r2SCAN meta-GGA predicts that tellurium substituting for antimony (site 4 of 4) in In₃Al₃As₂Sb₄ in Cm (with 12.5% tellurium) has a lattice parameter a of 19.17 Å, a b lattice parameter of 4.410 Å, a lattice parameter c of 8.836 Å, an average of the 4 shortest interatomic distances from the doping site of 2.841 Å and an atomic volume change ΔΩ/Ω0 of 1.074 %.
r2SCAN meta-GGA gives the (11-20) surface of V2GaC in R-3m (5.8 Å film) a surface formation energy of 2.59 J m⁻².
HSE06+D3(BJ) gives an isolated sheet of USb₂O₆ in C2/m (thickness of 2 layers) a calculated band gap of 3.12 eV.
r2SCAN meta-GGA gives CsAgO in I4/mmm a GH of 9.23 GPa, a polycrystalline Young's modulus (Hill) of 24.63 GPa, a c11 of 40.94 GPa, a c12 of 17.55 GPa, a c13 of 14.90 GPa and a c33 of 46.64 GPa.
AM05 gives the (010) surface of SrMgAgAl2 in Imm2 (6.8 Å film) (remark: doubtful: it includes the strain energy of another functional's geometry) a surface formation energy of 0.98 J m⁻².
HSEsol gives a neutral vacant gallium site (next to 3 P) in Ga₄NP₂Sb in P3m1 (supercell of 32 atoms) a mean density of states in a window of roughly ±0.4 eV centred on EF of 0.114 states/eV per atom.
DFT (PBEsol) gives the (010) surface of In2GaP2As in Cm (10.2 Å film) an ionisation energy of 5.08 eV.
DFT (PBEsol) predicts that iron substituting for copper in stannite-type Cu₂CdSiTe₄ (1-in-8 replacement) has a total spin magnetic moment of the cell of 3.002 μ_B and a max. atomic spin moment ms of 2.463 μ_B.
HISS gives Rb₂N₃I (100) in P4/mbm (9.3-Å-thick slab) a calculated band gap of 5.22 eV.
HSE06 hybrid DFT gives cadmium substituting for vanadium in VTaO₄ in I4̄m2 (1-in-5 replacement) a mean density of states in a window of roughly ±0.4 eV centred on EF of 0.086 states/eV per atom, a spin polarisation near the Fermi level of 100 %, a total spin magnetic moment of the cell of 7 μ_B and a max. atomic spin moment ms of 1.456 μ_B.
mBEEF predicts that AgAl₅ (101̄0) in P3̄m1 (5.0-Å-thick slab) (remark: doubtful: it includes the strain energy of another functional's geometry) has a surface formation energy of 0.78 J m⁻².
HSE06 hybrid DFT gives La₉Ga₄ (001) in I4/m (7.6-Å-thick slab) a work function of 2.99 eV.
SOGGA gives Li₂SrGeS₄ (100) in I4̄2m (6.5-Å-thick slab) an ionisation energy of 6.50 eV.
DFT-LDA gives arsenic substituting for tellurium (site 2 of 4) in InGa₇Te₄S₄ in P3m1 (1-in-12 replacement) a calculated ε(lowest unoccupied) − ε(highest occupied) of 0.000 eV.
HSE03 gives the (110) surface of NiGaO3 in R-3 (8.0 Å film) an ionisation energy of 8.45 eV.
MACE-MPA-0 (machine-learned potential) predicts that SrMgPdGe₂ (100) in I4̄m2 (8.6-Å-thick slab) has a surface formation energy of 0.84 J m⁻².